Calculations on hexagonal Ga2V3Tb [P-62m, #189] with DFT-PBE yield an a-axis lattice constant of 9.515 Å and a c-axis lattice parameter of 4.045 Å. Calculations on a freestanding sheet of GeSb2Te4 with DFT-PBE yield a lowest zone-center optical phonon frequency (negative if imaginary) of 32.23 cm^-1. Calculations on Hf3BC2 [I4/mmm] (at 12 GPa) with DFT-PBE yield an atomic volume of 12.4 Å3/atom. Calculations on rhombohedral BiNbLi2O6 [R3, #146] (+3% biaxial strain in the (0001) plane) with DFT-PBEsol yield a strain perpendicular to the (0001) plane of -0.926 %. With DFT-PBE, we obtain for Cd2TeSe [P-4m2] (-4.5% biaxial strain in the (001) plane, other dimensions held) an E(ε) − E(0) of 41.06 meV/atom and a ⟨σ∥⟩ (tension positive) of -4.818 GPa. With DFT-PBE, we obtain for orthorhombic Mg3SSe2 [Imm2, #44] a formation enthalpy of -1.30 eV/atom. With revTPSS, we obtain for orthorhombic InPdAu2 [Pmmm, #47] (remark: doubtful: it includes the strain energy of another functional's geometry) a formation enthalpy of -0.31 eV/atom. With PET-OMat-S (machine-learned potential), we obtain for orthorhombic AlInZnO4 [Imma, #74] (-1.5% uniaxial strain along [010]) an E(ε) − E(0) of 1.548 meV/atom and a stress along the uniaxial loading direction (positive for tension) of -2.893 GPa. With PET-OMat-S (machine-learned potential), we obtain for orthorhombic Pb4Zn4CoY2 [Pmm2, #25] a formation enthalpy of -0.15 eV/atom. Calculations on monoclinic NbGaO4 [P2/m, #10] with PBE+D3(BJ) yield a density ρ of 5.016 g/cm3, an average nearest-neighbour interatomic distance of 1.992 Å, an a-axis lattice constant of 4.608 Å, a length of lattice vector b of 3.032 Å, a c-axis lattice parameter of 5.375 Å and a β angle of the conventional unit cell of 92.74 degrees. Calculations on rock-salt BaS [Fm-3m] with rSCAN yield a Hill-averaged Poisson ratio of 0.252, a longitudinal sound speed in the polycrystalline material of 4.345 km/s, a shear sound speed (polycrystalline) of 2.503 km/s and a θD from the mean sound velocity of 257.2 K. When NbLiO3 (trigonal, R3c) is measured, the band gap is 4.0 eV. With PBE0@PBE, we obtain for orthorhombic NbLiO3 [Cmcm, #63] a calculated energy band gap of 6.03 eV. With DFT (r2SCAN), we obtain for hexagonal Re [P63/mmc, #194] (+2% uniaxial strain along [0001]) an atomic volume of 14.9 Å3/atom. Calculations on MgZn2O3 [P3m1] with DFT-PBEsol yield an atomic volume of 11.9 Å3/atom. With DFT (LDA), we obtain for tetragonal ordered Ga0.75Al0.25 [I4/mmm, #139] a lowest zone-center optical phonon frequency (negative if imaginary) of 64.95 cm^-1. Calculations on orthorhombic HfW2TiSi4 [Pmm2, #25] (+2.4% biaxial strain in the (001) plane, other dimensions held) with DFT (LDA) yield a density of electronic states g(E) within roughly 0.2 eV on either side of the Fermi level of 0.413 states/eV per atom and a ⟨σ∥⟩ (tension positive) of 10.10 GPa.